Simulation summary

formula	system	method	remark	core-level F 1s binding-energy shift (relative to F bonded to Mo in gaseous MoF6, after adding the adsorbate-free surface's work function) [eV]
pristine TiN(100)	F atom (in F5Mo; bonded to Mo) of the adsorbed product of the step MoF6 → MoF5* + F*, surface coverage 0.86 nm⁻²	PBEsol ΔSCF on r2SCAN+rVV10 geometries	not checked against measurements; the program warned about the relaxation's electronic state; may be in another magnetic state; the product may have lower forms	-6.91